Computed values

- zirconium (Zr) [P6_3/mmc], interstitial H atom, under 1 bar of H2, if no compound forms: r2SCAN+rVV10 on rescaled r2SCAN geometries (remark: beyond the dilute limit, so only a formal value) base-10 logarithm of the solid solubility of hydrogen at 100 °C in atoms per matrix atom 4.5, base-10 logarithm of the solid solubility of hydrogen at 400 °C in atoms per matrix atom 1.1, base-10 logarithm of the solid solubility of hydrogen at 800 °C in atoms per matrix atom -0.4
- amorphous gallium zinc oxide with an atomic Ga:Zn ratio of 1:2, Zn atom (bonded to 4 O; 3.23 Å from the defect) at interstitial H (charge +1; as a hydroxyl; nearest metals Zn at 2.3 Å, Zn at 2.4 Å, Ga at 2.5 Å, Zn at 2.5 Å and Zn at 2.6 Å): r2SCAN (remark: not checked against measurements; a learned potential made the glass; without the cell's charged background, about 0.2 eV higher per unit of positive charge; with the core hole its sign may differ) initial-state chemical shift of the Zn 1s binding energy from its mean in the defect-free film -0.44 eV, initial-state Zn 1s core-level binding energy shift relative to the same atom in the defect-free structure -0.04 eV
- gallium(III) oxide (Ga2O3) [C2/m], slip on (001) with slip vector [010], between atomic planes 0.72 Å apart, axes b < c < a: r2SCAN (remark: not checked against measurements) unstable SFE with out-of-plane relaxation only 606 mJ/m², fractional slip displacement at the energy maximum, relaxed only along the plane normal 0.5, theoretical shear strength from the maximum slope of the γ-surface slip path, with relaxation only perpendicular to the slip plane 7.76 GPa
- one N atom replacing one O atom in amorphous Ga-Zn oxide (Ga:Zn atomic ratio 2:1), at an O site originally bonded to Ga at 1.87 Å, Ga at 1.90 Å, Ga at 1.94 Å: HISS (remark: a learned potential made the glass; not checked against measurements, and a related check on crystals missed; a single hole may be bound too weakly; one site in one model) donor level (+/0) below Ec 2.60 eV, acceptor level (0/-) below Ec 1.86 eV, donor level (+/0) above Ev 1.64 eV, acceptor level (0/-) above Ev 2.38 eV
- Si(111), with one H on each top Si atom, etch step (*Si)3SiH + H2O(g) + NH3(g) → (*Si)3Si(OH) + H2(g) + NH3(g) (H2O replacing H, with NH3 as the proton's relay), 1.15 nm² cell: rev-vdW-DF2//r2SCAN+rVV10 (remark: not checked against measurements) total adsorption energy of both molecules before reaction, negative if bound -0.51 eV, ΔE (separated reactants → separated products) -0.59 eV, energy of the adsorbed product state with respect to the separated reactants -0.82 eV, energy to desorb both gaseous products 0.23 eV
- gas-phase reaction CoCp(CO) + SiH3OH → CoH(OSiH3)Cp(CO), second reactant: a molecular model of a lone silanol, in its smallest model; surface modeled: silica: ωB97M-V//ωB97X-D3(BJ) (remark: not checked against measurements) enthalpy of activation at 298 K (triplet pathway, from separated reactants) 121.1 kJ/mol
- amorphous InGaZnO4, O atom (bonded to 2 Ga and 1 Zn; 3.63 Å from the defect) at an O vacancy holding one H (charge +1; as H on metal; the missing O was bonded to 1 In and 2 Zn; nearest metals Zn at 2.0 Å, In at 2.1 Å, Zn at 2.3 Å, Ga at 2.8 Å and Ga at 3.0 Å): r2SCAN (remark: such values missed their lab check; a learned potential made the glass) oxygen-17 quadrupolar coupling C_Q 6.18 MHz, electric-field-gradient (EFG) asymmetry η 0.36
- gaseous Zr(MeCp)2Me(OMe)⁺, doublet, cation of: methoxo(methyl)bis(methylcyclopentadienyl)zirconium: ωB97X-D3(BJ) Hirshfeld spin population on each methylcyclopentadienyl ligand 0.01, Hirshfeld spin population of the methyl group 0.81, OCH3 group spin population (Hirshfeld) 0.01
- intact Zn–O bond near the amorphous HfO2/amorphous In3GaZn2O8 interface, 0.9 Å into the amorphous HfO2 from interface 1, total charge 0, reaction: among the atoms of Zn-O + HF, a step that breaks O-H and Hf-O and forms Zn-O, O-Hf and O-H: RPBE (remark: one path at one site in one model; not checked against measurements) EIS relative to neutral site + HF(g) -0.09 eV, final-state energy relative to the isolated neutral site and gas-phase HF -0.61 eV
- 4H-SiC [P63mc], B on C's site next to interstitial F, 4H polytype, charge +1, spin 1/2, on the quasi-cubic site of C, about Cs symmetry, nucleus: Si with 1 F at 1.68 Å and 3 C at 1.82 to 1.84 Å, 2.96 Å from the atom with the most spin: HSE06 (remark: the isotropic part lacks core polarization) ²⁹Si isotropic hf coupling (Axx + Ayy + Azz)/3 -5.80 MHz, anisotropic part b of the silicon-29 hyperfine interaction (where A∥ = a + 2b) -1.44 MHz
- Si2H6 on clean Pt(111), coverage 0.94 per nm², reacted: split into 2 × SiH (on Pt) and 4 × H (on Pt), 4 Si-H and 1 Si-Si bonds opened: r2SCAN+rVV10 min. d(Si–Pt), adsorbate Si to surface Pt 2.25 Å, min. d(H–Pt), adsorbate H to surface Pt 1.73 Å
- one N atom replacing one O atom in amorphous In-Zn oxide (In:Zn atomic ratio 1:2), at an O site originally bonded to Zn at 1.95 Å, Zn at 2.03 Å, In at 2.12 Å, In at 2.51 Å, Fermi level at the conduction band minimum, against ½N2 and ½O2: DD-PBE0 (remark: a learned potential made the glass; not checked against measurements, and a related check on crystals missed; a single hole may be bound too weakly; one site in one model) charged-state formation energy (q = 0) 4.66 eV
- fluorinated monoclinic ZrO2(-111), with 18.0 F per nm², band of the Zr-F stretch of F bonded to Zr (6 modes per cell), 1.3 nm² cell: r2SCAN+rVV10 (remark: such values missed their lab check in r2SCAN+rVV10) position of the band's lowest-lying mode in the harmonic approximation 632 1/cm, harmonic wave number of the uppermost mode in the band 684 1/cm, harmonic vibrational frequency for an electric field normal to the surface 683 1/cm, ν̃_harm for in-plane polarised light 634 1/cm
- decomposition step of surface-bound cyclic CH(O)CHCHCHCH to cyclic CCH(O)CHCHCH plus adsorbed H on Ru(10-15): RPBE//rev-vdW-DF2 reaction barrier measured from the adsorbed reactant 1.09 eV
- gas-phase ligand exchange Al(CH3CH(CH3)O)(CH3)2 + SiH2Cl2 → Al(CH3)2Cl + SiH2ClOCH(CH3)2: r2SCAN-D4//ωB97X-D3(BJ) (remark: not checked against measurements) enthalpy change from reactants to products at 298 K -44.0 kJ/mol
- AlCl3/IrO2(110) adsorption system with a bare substrate, coverage 0.83 per nm², intact: r2SCAN+rVV10 (remark: partly dissociated, with a bond stretched by over 18%; the thin slab distorts) net charge of the adsorbed species by Bader partitioning 0.61 e, adsorbate-induced work function change 0.55 eV